## interstitial Mg in amorphous MgSiO₃, charge state +2, averaged over the lowest-energy site in each cell
r2SCAN results
remark: this method missed its lab check; a learned potential made the glass
distance from Mg to its nearest atom: 1.94 Å

## cubic gallium(III) arsenide (space group F-43m), Mg-on-Ga substitution at the As-core perfect 60° dislocation, Burgers vector 1/2⟨110⟩, line along ⟨110⟩, glide plane (111), core structure: glide set, with a 5/7 ring and a single period, one defect per 16.0 Å of line
r2SCAN results
distance from Mg to its nearest atom (in the bulk, charge -1): 2.54 Å
Löwdin charge of Mg (in the bulk, charge -1): 1.43 e

## Al (space group Fm-3m), Mg on Al's site at the 1/2⟨110⟩ edge dislocation, Burgers vector 1/2⟨110⟩, line along ⟨112⟩, glide plane (111), one defect per 9.8 Å of line
PBEsol results
distance from Mg to its nearest atom (at the core): 2.8 Å
Löwdin charge of Mg (at the core): 1.46 e
distance of its best site from the core's centre: 2.8 Å
excess Voronoi volume of its best site in the clean core: 8.0 %

## single Mg impurity in hydrogenated a-SiC with 42% H, charge state +2, averaged over the lowest-energy site in each cell
r2SCAN results
remark: this method missed its lab check; the glass is a bond-switching model
distance from Mg to its nearest atom: 1.92 Å